First-principles data

formula, system, method, remark, result
one Ti atom filling a single Ni vacancy 0.5 Å beneath the Ni/Si-terminated (111) facet of NiSi, "axes b < a < c, Ti relaxes off the site", rev-vdW-DF2, "a host atom moved far off its site; metastable, as a structure with a displaced host atom lies lower", perpendicular height of titanium measured from the outermost atoms of the clean surface -0.47 Å; Δr(Ti) relative to the lattice site 1.44 Å; closest titanium–nickel contact distance 2.44 Å; closest titanium–silicon contact distance 2.49 Å; q_Bader(Ti) 1.18 e; greatest distance moved by a host atom 1.47 Å
Ti in place of one Al atom in the top plane of the Al-terminated Al3Ta(110) surface, -, rev-vdW-DF2, -, perpendicular height of titanium measured from the outermost atoms of the clean surface 0.19 Å; Δr(Ti) relative to the lattice site 0.19 Å; closest titanium–aluminum contact distance 2.73 Å; closest titanium–tantalum contact distance 2.88 Å; q_Bader(Ti) 0.73 e; greatest distance moved by a host atom 0.08 Å
Ru(0001) with one Ru atom 4.2 Å below the surface replaced by Ti, -, rev-vdW-DF2, -, perpendicular height of titanium measured from the outermost atoms of the clean surface -4.19 Å; Δr(Ti) relative to the lattice site 0.00 Å; closest titanium–ruthenium contact distance 2.67 Å; q_Bader(Ti) 1.27 e; greatest distance moved by a host atom 0.03 Å
Ti in place of one Si atom 2.7 Å below the Si-terminated hexagonal MoSi2(10-11) surface, -, rev-vdW-DF2, -, perpendicular height of titanium measured from the outermost atoms of the clean surface -2.73 Å; Δr(Ti) relative to the lattice site 0.07 Å; closest titanium–molybdenum contact distance 2.61 Å; closest titanium–silicon contact distance 2.64 Å; q_Bader(Ti) 1.12 e; greatest distance moved by a host atom 0.14 Å
Cu(110) with one Cu atom 3.7 Å below the surface replaced by Ti, -, rev-vdW-DF2, -, perpendicular height of titanium measured from the outermost atoms of the clean surface -3.70 Å; Δr(Ti) relative to the lattice site 0.04 Å; closest titanium–copper contact distance 2.57 Å; q_Bader(Ti) 1.23 e; greatest distance moved by a host atom 0.10 Å
Ti-doped Mo(110) (one substitutional Ti in the topmost layer), -, rev-vdW-DF2, -, perpendicular height of titanium measured from the outermost atoms of the clean surface 0.07 Å; Δr(Ti) relative to the lattice site 0.08 Å; closest titanium–molybdenum contact distance 2.72 Å; q_Bader(Ti) 0.93 e; greatest distance moved by a host atom 0.05 Å
Ti in place of one Rh atom 1.2 Å below the Rh(110) surface, -, rev-vdW-DF2, -, perpendicular height of titanium measured from the outermost atoms of the clean surface -1.14 Å; Δr(Ti) relative to the lattice site 0.06 Å; closest titanium–rhodium contact distance 2.58 Å; q_Bader(Ti) 1.38 e; greatest distance moved by a host atom 0.05 Å
Ti-doped Ir(100) (one substitutional Ti in the topmost layer), -, rev-vdW-DF2, "the real surface reconstructs, unlike this one", perpendicular height of titanium measured from the outermost atoms of the clean surface 0.11 Å; Δr(Ti) relative to the lattice site 0.11 Å; closest titanium–iridium contact distance 2.68 Å; q_Bader(Ti) 1.37 e; greatest distance moved by a host atom 0.06 Å